{"formula": "bare GaN(10-10)", "case": "ordered monolayer of the thiol C6H5F9S (R-SH → RS* + H*, R = 1H,1H,2H,2H-perfluorohexyl, H* on a surface anion), 2.03 molecules per nm², 1 per cell", "xc": "r2SCAN+rVV10 on rev-vdW-DF2 geometries", "remark": "this kind of calculation missed its lab check; such changes were mostly too negative", "ΔWF upon coating (vacuum-level offset, band bending not included) [eV]": 0.67}
{"formula": "bare Au(111)", "case": "ordered monolayer of the alkyne C14H26 (R-C≡CH → RCC* + ½ H2, R = dodecyl), 5.49 molecules per nm², 2 per cell", "xc": "r2SCAN+rVV10 on rev-vdW-DF2 geometries", "remark": "this kind of calculation missed its lab check; such changes were mostly too negative; without the herringbone reconstruction", "ΔΦ [eV]": -2.23}
{"formula": "unfunctionalized RuAl(110)", "case": "ordered monolayer of the phosphonic acid C8H19O3P (R-PO(OH)2 → RPO3* + H2, R = octyl), packing density 3.19 molecules/nm², 2 per supercell", "xc": "r2SCAN+rVV10 on rev-vdW-DF2 geometries", "remark": "this kind of calculation missed its lab check; r2SCAN+rVV10's magnetism here may be an artefact; such changes were mostly too negative; the molecules pull a cation off the surface, and may etch it", "ΔΦ [eV]": -1.22}
{"formula": "adsorbate-free Al(111) surface", "case": "ordered monolayer of the phosphonic acid C4H11O3P (R-PO(OH)2 → RPO3* + H2, R = butyl), packing density 3.63 molecules/nm², 1 per supercell", "xc": "BEEF-vdW on rev-vdW-DF2 geometries", "remark": "this kind of calculation missed its lab check; such changes were mostly too negative; a thicker slab binds a little more weakly", "ΔΦ [eV]": -1.01}
{"formula": "pristine (110) surface of rutile TiO₂", "case": "ordered monolayer of the thiol C12H10S (R-SH → RS* + H*, R = biphenyl-4-yl, H* on a surface anion), packing density 2.61 molecules/nm², 1 per supercell", "xc": "r2SCAN+rVV10 on rev-vdW-DF2 geometries", "remark": "this kind of calculation missed its lab check; sensitive to the slab's thickness; such changes were mostly too negative", "ΔWF upon coating (vacuum-level offset, band bending not included) [eV]": -0.51}
{"formula": "adsorbate-free Ta(110) surface", "case": "ordered monolayer of the thiol C6H5F9S (R-SH → RS* + ½ H2, R = 1H,1H,2H,2H-perfluorohexyl), packing density 3.72 molecules/nm², 2 per supercell", "xc": "BEEF-vdW on rev-vdW-DF2 geometries", "remark": "this kind of calculation missed its lab check; such changes were mostly too negative", "ΔΦ [eV]": -0.38}